Formula & System & Method & Remark & Result \\
\hline
hydroxylated monoclinic HfO2(-111), with 2.3 terminal OH and 2.3 bridging OH per nm² & reaction O-AlEt2* + H2O → O-AlEt(OH)* + C2H6 (co-reactant's ligand exchange; following O-H* + AlEt3 → O-AlEt2* + C2H6; the grafted Al is bonded to one O and one OH of the surface), slab area 1.31 nm² per cell & transition-state theory on r2SCAN+rVV10 & this method missed its lab check on barriers; a higher saddle may lie on the way; the barrier may be largely the molecule's release from another site & log10 of the reaction rate per free site (s⁻¹) from the gas phase at 1 Torr and 400 °C 5.0; log10 surface reaction rate constant (s⁻¹, from the adsorbed state, 100 °C) -0.3; log10 surface reaction rate constant (s⁻¹, from the adsorbed state, 200 °C) 2.5; log10 surface reaction rate constant (s⁻¹, from the adsorbed state, 300 °C) 4.3; log10 surface reaction rate constant (s⁻¹, from the adsorbed state, 400 °C) 5.5 \\
clean GaN(0001)-2×2 with Ga adatoms & reaction SiH2Cl2(g) → SiH2Cl* + Cl* (dissociative adsorption; SiH2Cl goes to the Ga adatom and Cl to the Ga rest atom) at an adatom and the nearest rest atom (bare Ga and bare Ga), 1.05 nm² cell & transition-state theory on r2SCAN+rVV10 & this method missed its lab check on barriers & log10 of the reaction rate per free site in s⁻¹ from the gas at 1 Torr and 700 °C 3.8; log10 of the reaction rate per free site in s⁻¹ from the gas at 1 Torr and 900 °C 3.4; log10 of the reaction rate per free site in s⁻¹ from the gas at 1 Torr and 1100 °C 3.2; log10 k_ads→TS (k in s⁻¹) at 700 °C 11.9; log10 k_ads→TS (k in s⁻¹) at 900 °C 12.0; log10 k_ads→TS (k in s⁻¹) at 1100 °C 12.0 \\
clean (110) face of InAs & reaction Si2H6(g) → SiH3* + SiH3* (dissociative adsorption; SiH3 goes to the In atom and SiH3 to the As atom) at two bonded surface atoms (bare In and bare As), periodic surface cell, 1.57 nm² & transition-state theory on ωB97M-V//r2SCAN+rVV10 & r2SCAN+rVV10 missed its lab check on barriers & log10 of the reaction rate per free site in s⁻¹ from the gas at 1 Torr and 400 °C -5.5; log10 of the reaction rate per free site in s⁻¹ from the gas at 1 Torr and 550 °C -4.1; log10 of the reaction rate per free site in s⁻¹ from the gas at 1 Torr and 700 °C -3.1; log10 k_ads→TS (k in s⁻¹) at 400 °C 0.5; log10 k_ads→TS (k in s⁻¹) at 550 °C 2.6; log10 k_ads→TS (k in s⁻¹) at 700 °C 4.1 \\
hydroxylated rutile SnO2(110) with 4.7 terminal OH and 4.7 bridging OH per nm² & reaction O-GaCl2* + H2O → O-GaCl(OH)* + HCl (co-reactant's ligand exchange; following O-H* + GaCl3 → O-GaCl2* + HCl; the grafted Ga is bonded to one O and one OH of the surface), periodic surface cell, 1.29 nm² & transition-state theory on rev-vdW-DF2//r2SCAN+rVV10 & r2SCAN+rVV10 missed its lab check on barriers; sensitive to the slab's thickness; the products lie above the transition state & log10 of the reaction rate per free site in s⁻¹ from the gas at 1 Torr and 100 °C 0.5; log10 of the reaction rate per free site in s⁻¹ from the gas at 1 Torr and 200 °C 0.8; log10 of the reaction rate per free site in s⁻¹ from the gas at 1 Torr and 300 °C 1.1; log10 of the reaction rate per free site in s⁻¹ from the gas at 1 Torr and 400 °C 1.3; log10 k_ads→TS (k in s⁻¹) at 100 °C 2.2; log10 k_ads→TS (k in s⁻¹) at 200 °C 4.4 \\
amorphous SiO2 with 4.1 F per nm² & ligand transfer F* + GeCl4 → Cl* + GeFCl3, which hands Cl to a top Si atom (originally bonded to 3 O and 1 F), 1.45 nm² cell & transition-state theory on HSE06-D3(BJ)//r2SCAN+rVV10 & r2SCAN+rVV10 missed its lab check on barriers; one patch of a glass that a learned potential made; the surface is metastable, as it has a lower form & log10 of the reaction rate per free site (s⁻¹) from the gas at 1 Torr and 150 °C -17.9; log10 of the reaction rate per free site (s⁻¹) from the gas at 1 Torr and 250 °C -14.3; log10 of the reaction rate per free site (s⁻¹) from the gas at 1 Torr and 350 °C -11.8; log10 k_ads→TS (s⁻¹) at 150 °C, adsorbed state as reactant -13.9; log10 k_ads→TS (s⁻¹) at 250 °C, adsorbed state as reactant -9.0; log10 k_ads→TS (s⁻¹) at 350 °C, adsorbed state as reactant -5.6 \\
Ge(111), with one H on each top Ge atom & etch step (*Ge)3Ge(OCH3) + H2O(g) → (*Ge)2Ge(OCH3)(OH) + *GeH (H2O breaking the Ge-Ge back bond), 1.25 nm² cell & transition-state theory on HSE06-D3(BJ)//r2SCAN+rVV10 & r2SCAN+rVV10 missed its lab check on barriers & log10 of the reaction rate per free site in s⁻¹ from the gas phase at 1 Torr and 25 °C -29.0; log10 of the reaction rate per free site in s⁻¹ from the gas phase at 1 Torr and 250 °C -15.5; log10 of the reaction rate per free site in s⁻¹ from the gas phase at 1 Torr and 600 °C -8.1; log10 of the elementary-step rate constant in s⁻¹ from the adsorbed state at T = 25 °C -24.7; log10 of the elementary-step rate constant in s⁻¹ from the adsorbed state at T = 250 °C -9.3; log10 of the elementary-step rate constant in s⁻¹ from the adsorbed state at T = 600 °C -1.1 \\
a-Si3N4 with 4.3 NH2/nm² and 4.3 NH/nm² & etch step (*N)3Si(NH2) + HCl(g) → (*N)3SiCl + NH3(g) (HCl replacing NH2), at the Si atom initially coordinated to four N atoms at 1.72, 1.75, 1.77 and 1.77 Å, breaking the 1.72 Å bond, 1.16 nm² supercell & transition-state theory on HSE06-D3(BJ)//r2SCAN+rVV10 with a ωB97M-V cluster correction & r2SCAN+rVV10 missed its lab check on barriers; a higher saddle may lie on the way; its edge-sharing tetrahedra may be unusually reactive; one patch of a glass that a learned potential made; one site of one small amorphous model; the saddle covers only a later part of the step; the surface is metastable, as it has a lower form & log10 of the reaction rate per free site in s⁻¹ from the gas phase at 1 Torr and 600 °C -1.2; log10 of the elementary-step rate constant in s⁻¹ from the adsorbed state at T = 25 °C -17.2; log10 of the elementary-step rate constant in s⁻¹ from the adsorbed state at T = 250 °C -4.1; log10 of the elementary-step rate constant in s⁻¹ from the adsorbed state at T = 600 °C 3.0 \\
clean GaAs(111)A-(2×2) surface & reaction Ga(CH3)3(g) → Ga(CH3)2* + CH3* (dissociative adsorption; Ga(CH3)2 goes to the As atom and CH3 to the Ga atom) at two bonded surface atoms (bare Ga and bare As), periodic surface cell, 1.66 nm² & transition-state theory on r2SCAN+rVV10 & this method missed its lab check on barriers & log10 of the reaction rate per free site in s⁻¹ from the gas at 1 Torr and 400 °C 2.9; log10 of the reaction rate per free site in s⁻¹ from the gas at 1 Torr and 550 °C 2.2; log10 of the reaction rate per free site in s⁻¹ from the gas at 1 Torr and 700 °C 1.7; log10 k_ads→TS (k in s⁻¹) at 400 °C 10.8; log10 k_ads→TS (k in s⁻¹) at 550 °C 10.9; log10 k_ads→TS (k in s⁻¹) at 700 °C 10.9 \\
hydroxylated anatase TiO2(001), with 4.7 terminal OH per nm² & reaction O-H* + Si2Cl6 → O-Si(SiCl3)Cl2* + HCl (first ligand exchange; SiCl3 = trichlorosilyl), 1.28 nm² cell & transition-state theory on ωB97M-V//r2SCAN+rVV10 & r2SCAN+rVV10 missed its lab check on barriers; other bonds change too; the saddle may be that of another motion & log10 of the reaction rate per free site in s⁻¹ from the gas at 1 Torr and 100 °C 1.3; log10 of the reaction rate per free site in s⁻¹ from the gas at 1 Torr and 200 °C 1.0; log10 of the reaction rate per free site in s⁻¹ from the gas at 1 Torr and 300 °C 0.8; log10 of the reaction rate per free site in s⁻¹ from the gas at 1 Torr and 400 °C 0.6; base-10 logarithm of the rate constant (s⁻¹) at 100 °C, with an intermediate as the initial state 6.1; base-10 logarithm of the rate constant (s⁻¹) at 200 °C, with an intermediate as the initial state 7.6 \\
fluorinated alpha-Al2O3(0001), 10.2 F/nm² & ligand transfer F* + B(CH3)3 → CH3* + BF(CH3)2, which hands CH3 to a top Al atom (originally bonded to 2 O and 2 F), 1.37 nm^2 surface supercell & transition-state theory on rev-vdW-DF2//r2SCAN+rVV10 & r2SCAN+rVV10 missed its lab check on barriers; the starting site has a lower form & log10 of the reaction rate per free site (s⁻¹) from the gas at 1 Torr and 150 °C -2.4; log10 of the reaction rate per free site (s⁻¹) from the gas at 1 Torr and 250 °C -1.9; log10 of the reaction rate per free site (s⁻¹) from the gas at 1 Torr and 350 °C -1.6; log10 k_ads→TS (s⁻¹) at 150 °C, adsorbed state as reactant 7.4; log10 k_ads→TS (s⁻¹) at 250 °C, adsorbed state as reactant 8.2; log10 k_ads→TS (s⁻¹) at 350 °C, adsorbed state as reactant 8.7 \\
Si0.5Ge0.5(100), with OH on each dimer's Si and H on its Ge, on alternate sides of the row & reaction O-H* + WF6 → O-WF5* + HF (first ligand exchange), 1.22 nm² cell & transition-state theory on rev-vdW-DF2//r2SCAN+rVV10 & r2SCAN+rVV10 missed its lab check on barriers; one random arrangement of the alloy & log10 of the reaction rate per free site in s⁻¹ from the gas at 1 Torr and 100 °C -1.0; log10 of the reaction rate per free site in s⁻¹ from the gas at 1 Torr and 200 °C -0.7; log10 of the reaction rate per free site in s⁻¹ from the gas at 1 Torr and 300 °C -0.5; log10 of the reaction rate per free site in s⁻¹ from the gas at 1 Torr and 400 °C -0.3; log10 k_ads→TS (k in s⁻¹) at 100 °C 7.8; log10 k_ads→TS (k in s⁻¹) at 200 °C 8.9 \\
HfF4 in amorphous form & ligand transfer F* + HI → I* + HF, which hands I to a top Hf atom (originally bonded to 6 F), 1.39 nm^2 surface supercell & transition-state theory on r2SCAN+rVV10 & this method missed its lab check on barriers; one site of one small amorphous model; the products lie above the transition state & log10 of the reaction rate per free site (s⁻¹) from the gas at 1 Torr and 150 °C 1.3; log10 of the reaction rate per free site (s⁻¹) from the gas at 1 Torr and 250 °C 1.4; log10 of the reaction rate per free site (s⁻¹) from the gas at 1 Torr and 350 °C 1.6; log10 k_ads→TS (s⁻¹) at 150 °C, adsorbed state as reactant 6.6; log10 k_ads→TS (s⁻¹) at 250 °C, adsorbed state as reactant 7.8; log10 k_ads→TS (s⁻¹) at 350 °C, adsorbed state as reactant 8.5 \\
otherwise H-covered Si(110) & reaction SiHCl3(g) → SiHCl2* + Cl* (dissociative adsorption) at two top atoms that face each other across a trough (bare Si and bare Si), 1.25 nm² cell & transition-state theory on HSE06-D3(BJ)//r2SCAN+rVV10 & r2SCAN+rVV10 missed its lab check on barriers & log10 of the reaction rate per free site in s⁻¹ from the gas at 1 Torr and 400 °C 2.0; log10 of the reaction rate per free site in s⁻¹ from the gas at 1 Torr and 600 °C 1.9; log10 of the reaction rate per free site in s⁻¹ from the gas at 1 Torr and 800 °C 1.9; log10 of the reaction rate per free site in s⁻¹ from the gas at 1 Torr and 1000 °C 1.9; log10 k_ads→TS (k in s⁻¹) at 400 °C 9.9; log10 k_ads→TS (k in s⁻¹) at 600 °C 10.4 \\
H-precovered Si0.75Ge0.25(001)-(2×1), reaction site excepted & reaction Ge2H6(g) → GeH3* + GeH3* (dissociative adsorption) at the two atoms of one dimer (bare Si and bare Si), periodic surface cell, 2.41 nm² & transition-state theory on rev-vdW-DF2//r2SCAN+rVV10 & r2SCAN+rVV10 missed its lab check on barriers; a lower path may exist; a structure isn't fully relaxed; one random arrangement of the alloy & log10 of the reaction rate per free site in s⁻¹ from the gas at 1 Torr and 400 °C -0.3; log10 of the reaction rate per free site in s⁻¹ from the gas at 1 Torr and 600 °C 0.4; log10 of the reaction rate per free site in s⁻¹ from the gas at 1 Torr and 800 °C 0.9; log10 of the reaction rate per free site in s⁻¹ from the gas at 1 Torr and 1000 °C 1.2; log10 k_ads→TS (k in s⁻¹) at 400 °C 7.3; log10 k_ads→TS (k in s⁻¹) at 600 °C 8.7 \\
diamond(100)-(2×1) with 1 H per dimer carbon (2 per dimer) & etch step (*C)2(*CH)CH + HF(g) → (*C)2(*CH)CF + H2(g) (HF replacing H), supercell cross-section 1.01 nm² & transition-state theory on RPBE//r2SCAN+rVV10 & r2SCAN+rVV10 missed its lab check on barriers & log10 of the reaction rate per free site in s⁻¹ from the gas phase at 1 Torr and 25 °C -58.7; log10 of the reaction rate per free site in s⁻¹ from the gas phase at 1 Torr and 250 °C -31.9; log10 of the reaction rate per free site in s⁻¹ from the gas phase at 1 Torr and 600 °C -17.4 \\
H-covered 4H-SiC(11-20) & reaction Al(CH3)3(g) + H* → Al(CH3)2* + CH4(g) (exchange with a surface group; the two bonds swap partners) at a surface Si atom, 1.07 nm² cell & transition-state theory on rev-vdW-DF2//r2SCAN+rVV10 & not checked against measurements & log10 of the reaction rate per free site (s⁻¹) from the gas phase at 1 Torr and 1100 °C -2.7; log10 of the reaction rate per free site (s⁻¹) from the gas phase at 1 Torr and 1350 °C -2.0; log10 of the reaction rate per free site (s⁻¹) from the gas phase at 1 Torr and 1600 °C -1.5; log10 surface reaction rate constant (s⁻¹, from the adsorbed state, 1100 °C) 6.6; log10 surface reaction rate constant (s⁻¹, from the adsorbed state, 1350 °C) 7.5; log10 surface reaction rate constant (s⁻¹, from the adsorbed state, 1600 °C) 8.2 \\
clean AlAs(001) c(4×4)β & reaction PH3(g) → PH2* + H* (dissociative adsorption) at the two atoms of one dimer (bare As and bare As), mid-block dimer, 1.28 nm² cell & transition-state theory on rev-vdW-DF2//r2SCAN+rVV10 & r2SCAN+rVV10 missed its lab check on barriers & log10 of the reaction rate per free site (s⁻¹) from the gas phase at 1 Torr and 400 °C -8.6; log10 of the reaction rate per free site (s⁻¹) from the gas phase at 1 Torr and 550 °C -6.4; log10 of the reaction rate per free site (s⁻¹) from the gas phase at 1 Torr and 700 °C -4.8; log10 surface reaction rate constant (s⁻¹, from the adsorbed state, 400 °C) -0.8 \\
β-ZrF4(100) with one extra ZrF4 unit & ligand transfer F* + SiCl4 → Cl* + SiFCl3, which hands Cl to the added Zr atom (originally bonded to 6 F; already with 2 Cl in place of as many F), 1.54 nm^2 surface supercell & transition-state theory on ωB97M-V//r2SCAN+rVV10 & r2SCAN+rVV10 missed its lab check on barriers; the products lie above the transition state & log10 of the reaction rate per free site (s⁻¹) from the gas at 1 Torr and 150 °C -2.4; log10 of the reaction rate per free site (s⁻¹) from the gas at 1 Torr and 250 °C -1.9; log10 of the reaction rate per free site (s⁻¹) from the gas at 1 Torr and 350 °C -1.6; log10 k_ads→TS (s⁻¹) at 150 °C, adsorbed state as reactant 2.1; log10 k_ads→TS (s⁻¹) at 250 °C, adsorbed state as reactant 3.9; log10 k_ads→TS (s⁻¹) at 350 °C, adsorbed state as reactant 5.1 \\
clean GaP(001)-(2×4), heterodimer-terminated & reaction H2O(g) → OH* + H* (dissociative adsorption; OH goes to the Ga atom and H to the P atom) at the two atoms of one dimer (bare Ga and bare P), slab area 2.36 nm² per cell & transition-state theory on r2SCAN+rVV10 & this method missed its lab check on barriers & log10 of the reaction rate per free site (s⁻¹) from the gas phase at 1 Torr and 400 °C 2.4; log10 of the reaction rate per free site (s⁻¹) from the gas phase at 1 Torr and 550 °C 2.5; log10 of the reaction rate per free site (s⁻¹) from the gas phase at 1 Torr and 700 °C 2.6; log10 surface reaction rate constant (s⁻¹, from the adsorbed state, 400 °C) 7.6; log10 surface reaction rate constant (s⁻¹, from the adsorbed state, 550 °C) 8.4; log10 surface reaction rate constant (s⁻¹, from the adsorbed state, 700 °C) 8.9 \\
H-passivated InN(0001) & reaction GeH4(g) + H* → GeH3* + H2(g) (exchange with a surface group; the molecule's H atom bonds to the surface group's H atom, and the rest of the molecule stays on the surface) at a surface In atom, θ_H = 0.75 ML, cell area 1.30 nm² & transition-state theory on RPBE//r2SCAN+rVV10 & not checked against measurements & log10 of the reaction rate per free site in s⁻¹ from the gas at 1 Torr and 400 °C -3.3; log10 of the reaction rate per free site in s⁻¹ from the gas at 1 Torr and 550 °C -2.0; log10 of the reaction rate per free site in s⁻¹ from the gas at 1 Torr and 700 °C -1.1 \\
otherwise H-terminated Ge(001)-(2×1) & reaction Si3H8(g) → Si2H5* + SiH3* (dissociative adsorption; Si2H5 goes to the Ge atom and SiH3 to the Sn atom) at the two atoms of one dimer (bare Ge and bare Sn), periodic surface cell, 2.56 nm² & transition-state theory on HSE06-D3(BJ)//r2SCAN+rVV10 with a ωB97M-V cluster correction & r2SCAN+rVV10 missed its lab check on barriers; one fragment hasn't reached its own site & log10 of the reaction rate per free site in s⁻¹ from the gas at 1 Torr and 300 °C 2.8; log10 of the reaction rate per free site in s⁻¹ from the gas at 1 Torr and 400 °C 2.4; log10 of the reaction rate per free site in s⁻¹ from the gas at 1 Torr and 500 °C 2.2; log10 k_ads→TS (k in s⁻¹) at 300 °C 8.6; log10 k_ads→TS (k in s⁻¹) at 400 °C 9.1; log10 k_ads→TS (k in s⁻¹) at 500 °C 9.4 \\
bare (001) surface of monoclinic ZrO2 & etch step CH2F2(g) → CH2F (on 1 O and 1 Zr) + F (on 2 Zr), with the surface's Zr-O parted (CH2F2 breaking its C-F bond), 1.07 nm^2 surface supercell & transition-state theory on r2SCAN+rVV10 & not checked against measurements; the surface is metastable, as it has a lower form & log10 of the reaction rate per free site (s⁻¹) from the gas at 1 Torr and 250 °C -2.1; log10 of the reaction rate per free site (s⁻¹) from the gas at 1 Torr and 600 °C -0.5; log10 k_ads→TS (s⁻¹) at 25 °C, adsorbed state as reactant -5.9; log10 k_ads→TS (s⁻¹) at 250 °C, adsorbed state as reactant 2.0; log10 k_ads→TS (s⁻¹) at 600 °C, adsorbed state as reactant 6.2 \\
OH-terminated β-Ga2O3(010) with 5.8 terminal OH/nm² plus 5.8 bridging OH/nm² & reaction O-In(acac)2* + H2O → O-In(OH)(acac)* + Hacac (co-reactant's ligand exchange; following O-H* + In(acac)3 → O-In(acac)2* + Hacac; the grafted In is bonded to one O and two OH of the surface), periodic surface cell, 1.37 nm² & transition-state theory on HSE06-D3(BJ)//r2SCAN+rVV10 & r2SCAN+rVV10 missed its lab check on barriers; a higher saddle may lie on the way; a lower path may exist; the barrier may be largely the molecule's release from another site; the reference surface relaxed to a lower form & log10 of the reaction rate per free site in s⁻¹ from the gas at 1 Torr and 100 °C -9.4; log10 of the reaction rate per free site in s⁻¹ from the gas at 1 Torr and 200 °C -7.1; log10 of the reaction rate per free site in s⁻¹ from the gas at 1 Torr and 300 °C -5.5; log10 of the reaction rate per free site in s⁻¹ from the gas at 1 Torr and 400 °C -4.5; log10 k_ads→TS (k in s⁻¹) at 100 °C -8.6; log10 k_ads→TS (k in s⁻¹) at 200 °C -4.1 \\
bare Ni(111) & reaction NH3 → NH2* + H* (dissociative adsorption), 0.83 nm² cell & transition-state theory on r2SCAN+rVV10 & this method missed its lab check on barriers & log10 of the reaction rate per free site in s⁻¹ from the gas at 1 Torr and 300 °C 1.1; log10 of the reaction rate per free site in s⁻¹ from the gas at 1 Torr and 400 °C 1.3; log10 k_ads→TS (k in s⁻¹) at 100 °C -2.7; log10 k_ads→TS (k in s⁻¹) at 200 °C 0.5; log10 k_ads→TS (k in s⁻¹) at 300 °C 2.5; log10 k_ads→TS (k in s⁻¹) at 400 °C 4.0 \\
bare Au(111) & reaction W(CO)6 → W(CO)5* + CO* (dissociative adsorption), 1.16 nm² cell & transition-state theory on RPBE//r2SCAN+rVV10 & r2SCAN+rVV10 missed its lab check on barriers; a barrierless path may exist & log10 of the reaction rate per free site in s⁻¹ from the gas at 1 Torr and 100 °C -31.0; log10 of the reaction rate per free site in s⁻¹ from the gas at 1 Torr and 200 °C -24.4; log10 of the reaction rate per free site in s⁻¹ from the gas at 1 Torr and 300 °C -20.1; log10 of the reaction rate per free site in s⁻¹ from the gas at 1 Torr and 400 °C -17.0 \\
otherwise H-terminated Ge(001)-(2×1) & reaction Si2H6(g) → SiH3* + SiH3* (dissociative adsorption; SiH3 goes to the Ge atom and SiH3 to the Ga atom) at the two atoms of one dimer (bare Ge and bare Ga), periodic surface cell, 2.56 nm² & transition-state theory on HSE06-D3(BJ)//r2SCAN+rVV10 with a ωB97M-V cluster correction & r2SCAN+rVV10 missed its lab check on barriers & log10 of the reaction rate per free site in s⁻¹ from the gas at 1 Torr and 300 °C -0.8; log10 of the reaction rate per free site in s⁻¹ from the gas at 1 Torr and 400 °C -0.3; log10 of the reaction rate per free site in s⁻¹ from the gas at 1 Torr and 500 °C 0.0; log10 k_ads→TS (k in s⁻¹) at 300 °C 5.7; log10 k_ads→TS (k in s⁻¹) at 400 °C 6.7; log10 k_ads→TS (k in s⁻¹) at 500 °C 7.5 \\
H-covered In0.5Ga0.5P(001)-2×2 & reaction Zn(C2H5)2(g) + H* → ZnC2H5* + C2H6(g) (exchange with a surface group; the molecule's C atom bonds to the surface group's H atom, and the rest of the molecule stays on the surface) at a surface P atom, one H on each dimer, 1.28 nm² cell & transition-state theory on HSE06-D3(BJ)//r2SCAN+rVV10 & not checked against measurements; one random arrangement of the alloy & log10 of the reaction rate per free site (s⁻¹) from the gas phase at 1 Torr and 400 °C 2.2; log10 of the reaction rate per free site (s⁻¹) from the gas phase at 1 Torr and 550 °C 2.1; log10 of the reaction rate per free site (s⁻¹) from the gas phase at 1 Torr and 700 °C 2.1; log10 surface reaction rate constant (s⁻¹, from the adsorbed state, 400 °C) 7.4; log10 surface reaction rate constant (s⁻¹, from the adsorbed state, 550 °C) 8.3; log10 surface reaction rate constant (s⁻¹, from the adsorbed state, 700 °C) 9.0 \\